Computed values

Compound	Symmetry	Case	Functional	Remark	Separation of the tantalum–aluminum neighbours most extended by the load when biaxially strained by 14% [Å]	Separation of the tantalum–aluminum neighbours most extended by the load when biaxially strained by 16% [Å]	Separation of the tantalum–aluminum neighbours most extended by the load when biaxially strained by 18% [Å]	Separation of the tantalum–aluminum neighbours most extended by the load when biaxially strained by 20% [Å]	Separation of the tantalum–aluminum neighbours most extended by the load when biaxially strained by 22% [Å]	Separation of the tantalum–aluminum neighbours most extended by the load when biaxially strained by 24% [Å]
TaAl3	I4/mmm	D022 structure, in biaxial tension in (110), equal strains in the plane, free along its normal	r2SCAN	past the first instability in r2SCAN	3.090	3.144	3.198	3.252	3.307	3.361